First-principles data

With r²SCAN, we obtain for Re at the Σ19 (116)[1-10] symmetric tilt grain boundary in bcc Mo (substituting for Mo 1.9 Å from the boundary plane, one solute atom per 0.61 nm²) (remark: this method missed its lab check) a ΔE_seg (bulk Mo substitutional reference, negative = exothermic segregation) of -0.24 eV.